C10H10AgClN4O4S (space group No. 18) by r2SCAN+rVV10 shifted to the HSE06 gap → n (E ∥ a, λ = 589 nm) 1.80, refractive index n along [010] at λ = 589 nm 1.79, refractive index n_c at 589 nm 1.88
LaGaF (space group No. 166) by r2SCAN shifted to the HSE06 gap → ordinary refractive index at 589 nm 4.50, refractive index n_c at 589 nm 2.29
C6H6N4O8 (space group No. 2) by r2SCAN+rVV10 shifted to the HSE06 gap → n at 589 nm along the indicatrix axis 50° from the crystallographic c axis 1.65, refractive index at 589 nm in a direction 48° from the a axis 1.75, principal refractive index at 589 nm (42° from b) 1.79
Ba2ReO5(OH) (space group Cm) by r2SCAN shifted to the HSE06 gap → refractive index at 589 nm in a direction 10° from the a axis 1.98, refractive index n along [010] at λ = 589 nm 2.17, refractive index at 589 nm for light polarized nearly perpendicular to the ab plane 2.18
KNaAgF6 (space group No. 5) by r2SCAN shifted to the HSE06 gap → n at 589 nm along the indicatrix axis 29° from the crystallographic c axis 1.66, refractive index n along [010] at λ = 589 nm 1.71, refractive index at 589 nm in a direction 28° from the a axis 1.79
C7H13NO4 (space group No. 7) by r2SCAN+rVV10 shifted to the HSE06 gap → refractive index at 589 nm in a direction 44° from the a axis 1.57, refractive index n along [010] at λ = 589 nm 1.59, n at 589 nm along the indicatrix axis 16° from the crystallographic c axis 1.66
C16H10CdN4O4S2 (space group No. 2) by r2SCAN+rVV10 shifted to the HSE06 gap → refractive index at 589 nm in a direction 52° from the a axis 1.65, refractive index at 589 nm in a direction 48° from the a axis 1.99, n at 589 nm along the indicatrix axis 41° from the crystallographic c axis 2.30
RbScTe2 (space group No. 194) by r2SCAN+rVV10 shifted to the HSE06 gap → ordinary refractive index at 589 nm 3.30, refractive index n_c at 589 nm 2.74
ZnAlAsSe (space group R3m) by r2SCAN shifted to the HSE06 gap → ordinary refractive index at 589 nm 2.84, refractive index n_c at 589 nm 2.87
NbVO4 (space group No. 88) by r2SCAN+U shifted to the HSE06 gap → ordinary refractive index at 589 nm 2.58, refractive index n_c at 589 nm 2.41
CuCdNp2O8 (space group No. 65) by r2SCAN shifted to the HSE06 gap → n (E ∥ a, λ = 589 nm) 2.40, refractive index n along [010] at λ = 589 nm 2.11, refractive index n_c at 589 nm 2.35
C12H13NO5 (space group No. 2) by r2SCAN+rVV10 shifted to the HSE06 gap → refractive index at 589 nm in a direction 40° from the a axis 1.51, n at 589 nm along the indicatrix axis 14° from the crystallographic c axis 1.88, refractive index at 589 nm in a direction 52° from the a axis 2.05
Cs3InBi2 (space group No. 72) by r2SCAN+rVV10 shifted to the HSE06 gap → n (E ∥ a, λ = 589 nm) 3.25, refractive index n along [010] at λ = 589 nm 2.75, refractive index n_c at 589 nm 2.85
InTeI (space group No. 14) by r2SCAN+rVV10 shifted to the HSE06 gap → n (λ = 589 nm, E nearly ⊥ bc) 2.73, n at 589 nm along the indicatrix axis 10° from the crystallographic c axis 2.84, refractive index n along [010] at λ = 589 nm 2.98
PbPtNpO6 (space group No. 163) by r2SCAN shifted to the HSE06 gap → ordinary refractive index at 589 nm 2.67, refractive index n_c at 589 nm 2.47
Tl2MnBr4 (space group No. 11) by r2SCAN+U+rVV10 shifted to the HSE06 gap → refractive index n along [010] at λ = 589 nm 2.07, n (λ = 589 nm, E nearly ⊥ bc) 2.11, n at 589 nm along the indicatrix axis 3° from the crystallographic c axis 2.18